First-principles data

PBEsol ΔSCF on HSE06 geometries predicts that a Ga atom (bonded to 6 O at 1.89 to 2.30 Å; 2.2 Å into the amorphous InGa3Zn2O8 from the interface) in a stack of amorphous HfO2 on amorphous InGa3Zn2O8 (remark: atoms' shifts narrowly missed their lab check; one small model of the interface) has a Ga 2p binding energy shift relative to the average inside the amorphous InGa₃Zn₂O₈ of -0.24 eV, an initial-state contribution to the Ga 2p core-level shift relative to the mean line inside the amorphous InGa₃Zn₂O₈ of -0.28 eV and a core-hole screening contribution to the Ga 2p shift with respect to the average line in the interior of the amorphous InGa₃Zn₂O₈ of 0.04 eV.
HSE06 gives N on O's site in cubic Y2O3 (Ia-3) (charge +2, spin 1/2, about C1 symmetry, nucleus: O with 4 Y at 2.19 to 2.35 Å, 4.61 Å from the atom with the most spin) an a_iso(¹⁷O) of -2.25 MHz, a uniaxial hyperfine constant b of the oxygen-17 nucleus (A∥ = a + 2b) of -1.17 MHz, a C_Q(¹⁷O) of -0.85 MHz, a quadrupolar asymmetry parameter η_Q of 0.54, a ∫(ρ↑ − ρ↓) dV over the atom's Voronoi cell of 0.007 electrons and an atomic p spin population ρ_p (PAW sphere) of 0.006 electrons.
RPBE//r²SCAN+rVV10 predicts that the ligand transfer F* + Hacac → acac* + HF, which hands acac to a top Hf atom (originally bonded to 6 F) on HfF₄ surface with (100) orientation (1.52 nm² supercell) (remark: r2SCAN+rVV10 missed its lab check on barriers) has a ΔE‡ relative to the adsorbed state of 0.65 eV, an E_TS − E_separated reactants of 0.27 eV, a reverse activation energy from the adsorbed products of 0.16 eV and an effective barrier including desorption, defined as the largest rise from any state to a later state of 0.65 eV.
ωB97M(2)//PBE0-D3(BJ) predicts that the gas-phase reaction RhCl(CO)2 + H2 → RhH(CO)2 + HCl (remark: not checked against measurements; the saddle lies below the separated products; a lower saddle may have been missed; oxidative addition wasn't searched) has a one-step enthalpic barrier at 298 K, measured from the isolated reactants of 24.8 kJ mol⁻¹.
r²SCAN predicts that Bᵢ in alpha-quartz SiO₂ (P3₂21) (charge +1, C1 symmetry, local vibrational mode: the highest of 3) (remark: its lab check passed, but had no case like this; the structure may be metastable in r2SCAN) has a wave number within the harmonic approximation of 1601 1/cm, a harmonic LVM frequency for ¹⁰B instead of ¹¹B at the defect B site of 1652 1/cm and an ω_harm (¹⁶O→¹⁸O, one O at 1.30 Å from defect B) of 1580 1/cm.
LAK on r²SCAN geometries gives an O atom (bonded to 3 Ga; 3.66 Å from the defect) at interstitial H (charge -1; as H on metal; nearest metals Ga at 1.5 Å, Zn at 2.7 Å, Ga at 2.8 Å, Ga at 3.0 Å and In at 3.0 Å) in low-density a-InGaZnO₄ (ρ = 5.24 g/cm³) (remark: such values missed their lab check; a learned potential made the glass; usually not the lowest form at this charge) a ¹⁷O quadrupolar coupling constant C_Q of 5.73 MHz.
a mean-field microkinetic model on RPBE//rev-vdW-DF2 (worse than guessing on published processes) predicts that thermal ALD of RuSi on Ru/Si-terminated CsCl-type RuSi(110) from Ru(acac)2(CO)2, then SiH3CH3 (doses: 10 Pa for 2 s then 100 Pa for 10 s, with 5 s purges, acac: acetylacetonate) (remark: this model missed its lab check; the model has no sink for the precursor's carbon, so any that stays limits growth; saturation is unsure, as dense layers rebuild the surface; no growth of RuSi, with solid C favoured; that may be false, as this functional puts deposition too far uphill; not yet steady) has a net Ru GPC at 200 °C of 0.00 atoms/nm² and a net Si GPC at 200 °C of 0.00 atoms/nm².
r²SCAN on HSE06 geometries predicts that W_Hf in m-HfO₂ (charge +1, spin 1/2, about C1 symmetry, nucleus: Hf with 7 O at 2.04 to 2.28 Å, 3.41 Å from the atom with the most spin) (remark: hardly checked against measurements for such a metal; the isotropic part lacks core polarization) has an A_iso(¹⁷⁷Hf) of 6.27 MHz and a ¹⁷⁷Hf dipolar HFC A_dip (A∥ = A_iso + 2A_dip) of 0.61 MHz.